Calculated properties

crystal  symmetry  system  method  remark  highest zone-center phonon [cm-1]
Zr3BN  R-3  -  SevenNet-l3i5 (machine-learned potential)  without LO-TO splitting  523
Sr$_2$CuO$_3$ (distrontium cuprate)  Immm, orthorhombic  (001) biaxial strain, ε = -1.2%  HSE12  without LO-TO splitting  560